Calculated properties

hybrid DFT (HSE06) predicts that Al$_2$PdIr$_2$MnTi$_2$ (P-4m2) has a density of states N(E) averaged over approximately E$_F$ ± 0.2 eV of 0.197 states/eV per atom. DFT (LDA) predicts that CoCrTe (Cmcm) (at 4 GPa) has a density of states N(E) averaged over approximately E$_F$ ± 0.2 eV of 0.540 states/eV per atom. AM05 gives Zr3TiSe (Pm-3m) a density of states N(E) averaged over approximately E$_F$ ± 0.2 eV of 1.056 states/eV per atom. DFT (PBEsol) predicts that Ta$_2$As$_2$P (Cm) has a density of states N(E) averaged over approximately E$_F$ ± 0.2 eV of 0.499 states/eV per atom. vdW-DF-C09 predicts that FeScC$_2$ (Amm2) has a density of states N(E) averaged over approximately E$_F$ ± 0.2 eV of 0.550 states/eV per atom, a mean Fermi velocity ⟨v$_F$⟩ of 2.309 10⁵ m/s, a spin polarisation near the Fermi level of -25.84 % and a maximum local spin moment of 0.790 Bohr magnetons. vdW-DF3-opt1 gives Pt$_4$Mg$_2$B (Cmmm) (at 3 GPa) a density of states N(E) averaged over approximately E$_F$ ± 0.2 eV of 0.296 states/eV per atom. hybrid DFT (HSE06) predicts that ZnSn$_3$Se$_4$ (R-3m) has a density of states N(E) averaged over approximately E$_F$ ± 0.2 eV of 0.038 states/eV per atom. DFT (LDA) gives WC-type ruthenium monoboride a density of states N(E) averaged over approximately E$_F$ ± 0.2 eV of 0.270 states/eV per atom and a mean Fermi velocity ⟨v$_F$⟩ of 6.731 10⁵ m/s. WC gives Ni$_3$Pt$_4$Ru (I4/mmm) a density of states N(E) averaged over approximately E$_F$ ± 0.2 eV of 1.645 states/eV per atom, a spin polarisation near the Fermi level of -34.29 % and a maximum local spin moment of 0.594 Bohr magnetons. DFT (r2SCAN) gives Hf2InP (P63/mmc) a density of states N(E) averaged over approximately E$_F$ ± 0.2 eV of 0.281 states/eV per atom. DFT (r2SCAN) gives Al$_2$Li$_3$La (P6/mmm) (uniaxial strain ∥ [11-20]: +1%, transverse dimensions constant) (remark: doubtful: the cells may differ in a second way, such as a distortion that only some of them made, so their differences needn't come from the stated change) a density of states N(E) averaged over approximately E$_F$ ± 0.2 eV of 0.658 states/eV per atom. DFT (PBEsol) gives NiTa$_3$W$_2$ (Cm) (at the lattice parameters of W$_2$Mo$_3$Ni) a density of states N(E) averaged over approximately E$_F$ ± 0.2 eV of 0.830 states/eV per atom.